Simulation summary

rutile GeO2 (space group P42/mnm), Rh on Ge's site, in its lowest form at each charge | HSE06 (remark: not checked against measurements) | E_f(strained) − E_f(unstrained) for q = -1 at EF = E_VBM, hydrostatic ΔV/V0 = -1.5%: 122 meV | E_f(strained) − E_f(unstrained) for q = -1 at EF = E_VBM, hydrostatic ΔV/V0 = +1.5%: -114 meV | strain-induced shift in formation energy under -2% in-plane biaxial strain on (001), q = -1, EF = E_VBM: 172 meV | strain-induced shift in formation energy under +2% in-plane biaxial strain on (001), q = -1, EF = E_VBM: -84 meV | strain-induced shift in formation energy for charge state q = -1 with EF at the valence band maximum, uniaxial stress along [100], ε = -1%: 23 meV | strain-induced shift in formation energy for charge state q = -1 with EF at the valence band maximum, uniaxial stress along [100], ε = +1%: -13 meV
m-HfO2, magnesium-titanium pair (MgHf–TiHf), global-minimum configuration found for each charge state | HSE06 (remark: not checked against measurements) | ΔE^f (q = 0, hydrostatic, ΔV/V0 = -1.5%): -104 meV | ΔE^f (q = 0, hydrostatic, ΔV/V0 = +1.5%): 108 meV | E_form(ε_biax = -2%) − E_form(ε_biax = 0), (001) plane, q = 0: -350 meV | E_form(ε_biax = +2%) − E_form(ε_biax = 0), (001) plane, q = 0: 180 meV | ΔEf (q = 0) at -1% strain under uniaxial stress along [100]: -28 meV | ΔEf (q = 0) at +1% strain under uniaxial stress along [100]: 32 meV
4H-SiC (space group P63mc), B on C's site next to S on C's site, in its lowest form at each charge | HSE06 (remark: not checked against measurements) | E_f(strained) − E_f(unstrained) for q = -1 at EF = E_VBM, hydrostatic ΔV/V0 = -1.5%: 351 meV | E_f(strained) − E_f(unstrained) for q = -1 at EF = E_VBM, hydrostatic ΔV/V0 = +1.5%: -346 meV | strain-induced shift in formation energy under +2% in-plane biaxial strain on (001), q = -1, EF = E_VBM: -1009 meV | formation energy at -1% strain under [100] uniaxial stress relative to the unstrained crystal, charge state -1, energetically most favourable orientation, Fermi level at the valence band maximum: 78 meV | formation energy at +1% strain under [100] uniaxial stress relative to the unstrained crystal, charge state -1, energetically most favourable orientation, Fermi level at the valence band maximum: -237 meV